DFT results

RPBE//rev-vdW-DF2 predicts that the bond scission of adsorbed CH$_{4}$ that gives CH$_{3}$* and H* on ruthenium (10$\bar{1}$1) (remark: the reactant is unbound in this method, so this means little) has an energy barrier for the surface reaction from the adsorbed initial state of 0.73 eV.

rev-vdW-DF2 predicts that the bond scission of adsorbed CH$_{2}$CHCCH that gives CH$_{2}$CHCC* and H* on molybdenum (321) (remark: this method missed its lab check) has an energy barrier for the surface reaction from the adsorbed initial state of 0.90 eV and a transition-state energy relative to the gas-phase reactant of -4.13 eV.

optB88-vdW//rev-vdW-DF2 gives the bond scission of adsorbed RhH(CO) that gives Rh(CO)* and H* on rhodium (111) (remark: the same calculation in rev-vdW-DF2 missed its lab check) an energy barrier for the surface reaction from the adsorbed initial state of 0.21 eV.

r2SCAN+rVV10//rev-vdW-DF2 gives the reaction SiI2CH3* → CH3* + SiI2* on Si-terminated tetragonal MoSi2(112) (remark: the same calculation in rev-vdW-DF2 missed its lab check; only an estimate, as no saddle converged) an energy barrier for the surface reaction from the adsorbed initial state of 1.13 eV.

optB88-vdW//rev-vdW-DF2 gives the reaction cyclo[CH2CH2CHCHCH]* → CpH* + H* on Co/Si-terminated CoSi2(110) (remark: the same calculation in rev-vdW-DF2 missed its lab check; the barrier may be too low, as DFT didn't follow the whole path) an energy barrier for the surface reaction from the adsorbed initial state of 0.86 eV.

r2SCAN+rVV10//rev-vdW-DF2 predicts that cyclo[CH$_{2}$CH$_{2}$CH$_{2}$CHCHCH]* → chd* + H* on Ir(211) (chd: 1,3-cyclohexadiene) (remark: the same calculation in rev-vdW-DF2 missed its lab check) has an energy barrier for the surface reaction from the adsorbed initial state of 0.33 eV.